Computed values

compound  system  method  remark  result
a-InGaZnO4 (cooling rate 3 K/ps)  O atom (bonded to 1 In and 2 Ga; to 2 In and 2 Ga without the defect; 2.72 Å from the defect) at an O vacancy holding one H (charge -1; as H on metal; the missing O was bonded to 1 In, 1 Ga and 2 Zn; nearest metals Zn at 1.3 Å, Ga at 1.9 Å, Zn at 1.9 Å, In at 2.6 Å and Ga at 3.2 Å)  DFT-r2SCAN  such values missed their lab check; a learned potential made the glass; it may ionize in a larger cell; metals trap two of the electrons, and in HSE06 such forms are almost never as stable as charge +1  ¹⁷O NMR quadrupolar coupling parameter C_Q -5.15 MHz; quadrupole asymmetry parameter η 0.69
amorphous GaZnO_x (Ga/Zn = 5/1)  O atom (bonded to 3 Ga at 1.89 to 1.94 Å) (the lower in coupling of 2 such), defect-free, melt-quenched sample 6  LAK on r2SCAN geometries  such values missed their lab check; a learned potential made the glass  ¹⁷O NMR quadrupolar coupling parameter C_Q 4.23 MHz
amorphous In-Ga-Zn oxide (In:Ga:Zn = 1:3:6)  O atom (bonded to 1 In, 1 Ga and 2 Zn; 2.81 Å from the defect) at interstitial H (charge -1; as H on metal; nearest metals In at 1.8 Å, Zn at 1.9 Å, Zn at 2.5 Å, Zn at 3.0 Å and Zn at 3.0 Å)  LAK on r2SCAN geometries  such values missed their lab check; a learned potential made the glass; usually not the lowest form at this charge  ¹⁷O NMR quadrupolar coupling parameter C_Q 2.34 MHz
amorphous GaZnO_x (Ga/Zn = 1/1)  O atom (bonded to 2 Ga and 1 Zn at 1.84 to 2.03 Å), defect-free, melt-quenched sample 4  LAK on r2SCAN geometries  such values missed their lab check; a learned potential made the glass  ¹⁷O NMR quadrupolar coupling parameter C_Q 3.47 MHz
amorphous indium gallium zinc oxide with an atomic ratio of In:Ga:Zn = 2:1:3  O atom (bonded to 1 In and 2 Ga at 1.81 to 2.16 Å), defect-free, melt-quenched sample 4  r2SCAN with semicore states  such values missed their lab check; a learned potential made the glass  ¹⁷O NMR quadrupolar coupling parameter C_Q 4.53 MHz
amorphous In-Ga-Zn oxide (In:Ga:Zn = 1:4:1)  O atom (bonded to 1 In, 1 Ga and 1 Zn; 3.09 Å from the defect) at an O vacancy holding one H (charge +1; as H on metal; the missing O was bonded to 2 Ga and 1 Zn; nearest metals Zn at 1.6 Å, Ga at 1.7 Å, Ga at 3.1 Å, Ga at 3.1 Å and Ga at 3.3 Å)  LAK on r2SCAN geometries  such values missed their lab check; a learned potential made the glass  ¹⁷O NMR quadrupolar coupling parameter C_Q 4.51 MHz
amorphous InZnO_x (In/Zn = 5/1)  O atom (bonded to 4 In; 3.09 Å from the defect) at interstitial H (charge -1; as a hydroxyl; nearest metals In at 2.7 Å, In at 2.7 Å, In at 2.9 Å, In at 3.3 Å and In at 3.3 Å)  HSE06 on r2SCAN geometries  such values missed their lab check; a learned potential made the glass; metals trap two of the electrons, and in HSE06 such forms are almost never as stable as charge +1; includes a lasting rearrangement of the glass  ¹⁷O NMR quadrupolar coupling parameter C_Q 2.72 MHz
amorphous InGaO_x (In/Ga = 1/2)  O atom (bonded to 2 In and 2 Ga; to 2 In and 1 Ga without the defect; 2.48 Å from the defect) at an O vacancy holding one H (charge -1; as H on metal; the missing O was bonded to 3 Ga; nearest metals Ga at 1.9 Å, Ga at 2.1 Å, Ga at 2.4 Å, Ga at 2.7 Å and Ga at 3.4 Å)  DFT-r2SCAN  such values missed their lab check; a learned potential made the glass; it may ionize in a larger cell; metals trap two of the electrons, and in HSE06 such forms are almost never as stable as charge +1  ¹⁷O NMR quadrupolar coupling parameter C_Q -3.97 MHz; quadrupole asymmetry parameter η 0.84
amorphous In-Zn oxide (In:Zn = 1:5)  O atom (bonded to 2 In and 2 Zn; 3.74 Å from the defect) at interstitial H (charge +1; as a hydroxyl; nearest metals Zn at 2.2 Å, Zn at 2.3 Å, Zn at 2.4 Å, Zn at 2.5 Å and Zn at 2.6 Å)  HSE06 on r2SCAN geometries  such values missed their lab check; a learned potential made the glass  ¹⁷O NMR quadrupolar coupling parameter C_Q 2.09 MHz
amorphous In-Ga-Zn oxide (In:Ga:Zn = 3:2:1)  O atom (bonded to 2 In and 2 Ga; 3.27 Å from the defect) at an O vacancy holding one H (charge +1; as H on metal; the missing O was bonded to 1 In, 1 Ga and 1 Zn; nearest metals Ga at 1.7 Å, In at 2.0 Å, Zn at 3.2 Å, Ga at 3.2 Å and In at 3.7 Å)  DFT-r2SCAN  such values missed their lab check; a learned potential made the glass; includes a lasting rearrangement of the glass; the sign means little, as η is near 1  ¹⁷O NMR quadrupolar coupling parameter C_Q -3.55 MHz; quadrupole asymmetry parameter η 0.98
amorphous indium gallium zinc oxide with an atomic ratio of In:Ga:Zn = 3:1:1  O atom (bonded to 3 In and 1 Zn; 2.99 Å from the defect) at an O vacancy holding one H (charge +1; as H on metal; the missing O was bonded to 2 In and 1 Ga; nearest metals Ga at 1.8 Å, In at 2.1 Å, In at 2.6 Å, In at 3.2 Å and In at 3.7 Å)  DFT-r2SCAN  such values missed their lab check; a learned potential made the glass  ¹⁷O NMR quadrupolar coupling parameter C_Q 2.31 MHz; quadrupole asymmetry parameter η 0.27
amorphous InGaO_x (In/Ga = 1/5)  O atom (bonded to 3 Ga; 2.57 Å from the defect) at an O vacancy with two H 4.0 and 5.8 Å away (charge +2; as one H on metal and a hydroxyl; the missing O was bonded to 3 Ga; the metals nearest to the vacant site are Ga at 2.1 Å, Ga at 2.2 Å, Ga at 2.6 Å, Ga at 2.8 Å and Ga at 3.0 Å)  HSE06 on r2SCAN geometries  such values missed their lab check; a learned potential made the glass; includes a lasting rearrangement of the glass  ¹⁷O NMR quadrupolar coupling parameter C_Q 5.42 MHz
amorphous InGaO_x (In/Ga = 1/1)  O atom (bonded to 2 In and 1 Ga at 1.83 to 2.16 Å), defect-free, melt-quenched sample 5  LAK on r2SCAN geometries  such values missed their lab check; a learned potential made the glass; the sign means little, as η is near 1  ¹⁷O NMR quadrupolar coupling parameter C_Q 3.40 MHz
amorphous In-Ga-Zn oxide (In:Ga:Zn = 4:1:1)  O atom (bonded to 3 In and 1 Ga at 1.87 to 2.45 Å), defect-free, quenched sample 7  r2SCAN with semicore states  such values missed their lab check; a learned potential made the glass  ¹⁷O NMR quadrupolar coupling parameter C_Q 3.22 MHz
amorphous indium gallium zinc oxide with an atomic ratio of In:Ga:Zn = 5:1:6  O atom (bonded to 1 In and 2 Zn; 3.83 Å from the defect) at an O vacancy (charge 0; the missing O was bonded to 1 In and 3 Zn; nearest metals In at 1.8 Å, Zn at 1.9 Å, Zn at 2.1 Å, Zn at 2.7 Å and Zn at 3.7 Å)  HSE06 on r2SCAN geometries  such values missed their lab check; a learned potential made the glass  ¹⁷O NMR quadrupolar coupling parameter C_Q 4.22 MHz
amorphous InZnO_x (In/Zn = 2/1)  O atom (bonded to 3 In and 1 Zn; 2.89 Å from the defect) at an O vacancy with one H 3.1 Å away (charge -1; as H on metal; the missing O was bonded to 3 In; the metals nearest to the vacant site are In at 1.5 Å, In at 2.1 Å, In at 2.4 Å, Zn at 2.4 Å and In at 3.6 Å)  LAK on r2SCAN geometries  such values missed their lab check; a learned potential made the glass; it may ionize in a larger cell; metals trap two of the electrons, and in HSE06 such forms are almost never as stable as charge +1; includes a lasting rearrangement of the glass  ¹⁷O NMR quadrupolar coupling parameter C_Q 2.69 MHz